compound & space group & system & theory & CIELAB b* & C* (CIE L*C*h) & α$_{sol}$ (flat surface) [%] & daylight transmittance at a film thickness of 200 nm [%] & width of the photon-energy interval showing hyperbolic behaviour [eV] & 555 nm reflectivity contrast between light polarizations [points] \\
\hline
Cu5CoGa2S8 & I-4m2 & wavelength: 555, thickness: 200 & r²SCAN & 6 & 10 & 65 & 3 & 0.00 & 1 \\